crystal & symmetry & functional & remark & highest Γ-point phonon frequency [cm^-1] \\
\hline
Pt$_{6}$CdAl & No. 123 & PET-OMat-S (machine-learned potential) & without LO-TO splitting & 233 \\
BaZrP$_{2}$ & No. 129 & PET-OMat-S (machine-learned potential) & without LO-TO splitting & 402 \\
PdAgSn$_{6}$ & No. 2 & PET-OMat-S (machine-learned potential) & without LO-TO splitting & 166 \\
Ca$_{2}$MgAg$_{4}$Zn$_{3}$ & No. 115 & DFT-PBEsol & without LO-TO splitting & 231 \\
InTeS & P21/c & PET-OMAD-S (machine-learned potential) & doubtful: it relaxed to a cell whose proportions differ from the given one's by over 8%; without LO-TO splitting & 289 \\
VMo$_{3}$ & No. 225 & SevenNet-0 (machine-learned potential) & without LO-TO splitting & 139 \\
Al$_{4}$N$_{3}$P & No. 8 & MACE-MPA-0 (machine-learned potential) & without LO-TO splitting & 639 \\
CrIr2 & Cmcm & SevenNet-0 (machine-learned potential) & without LO-TO splitting & 225 \\
CaSn$_{2}$Se$_{3}$ & No. 71 & PET-OMat-S (machine-learned potential) & without LO-TO splitting & 175 \\
Ni2SnSb & P-6m2 & PET-OMat-S (machine-learned potential) & without LO-TO splitting & 269 \\
HfRh$_{2}$P$_{2}$ & No. 164 & PET-OMat-S (machine-learned potential) & without LO-TO splitting & 358 \\
BaSr$_{2}$Ag$_{4}$ & No. 71 & PET-OMat-S (machine-learned potential) & without LO-TO splitting & 124 \\
C2N2Te3 & Pnma & HSE06+D3(BJ) & without LO-TO splitting & 2228 \\
Mn$_{4}$Rh$_{4}$Ir$_{3}$RuSi$_{4}$ & No. 215 & MACE-MPA-0 (machine-learned potential) & without LO-TO splitting & 340 \\
Hg$_{2}$Mg$_{4}$SeTe$_{5}$ & No. 156 & DFT-PBEsol & without LO-TO splitting & 297 \\
C6H3F3 & C2/c & r²SCAN+D3(BJ) & without LO-TO splitting & 3233 \\
Zr2NbB4 & Immm & PET-MAD-S 1.6 (machine-learned potential) & without LO-TO splitting & 755 \\
Hf$_{3}$ZrSb$_{4}$O$_{2}$ & No. 38 & MACE-MPA-0 (machine-learned potential) & without LO-TO splitting & 661 \\
Au2CuIn & Pmmn & PET-OMAD-S (machine-learned potential) & without LO-TO splitting & 171 \\
SrPt$_{3}$B & No. 99 & DFT-PBEsol & without LO-TO splitting & 561 \\
CdHg$_{5}$S$_{2}$Te$_{4}$ & No. 156 & Stillinger-Weber (force field) & without LO-TO splitting & 320 \\
Au$_{2}$TiF$_{6}$ & No. 162 & DFT (LDA) & without LO-TO splitting & 608 \\
clinocervantite (SbO$_{2}$) & - & DFT-PBEsol & without LO-TO splitting & 769 \\
CoNiV2P4 & P-3m1 & SevenNet-l3i5 (machine-learned potential) & without LO-TO splitting & 352 \\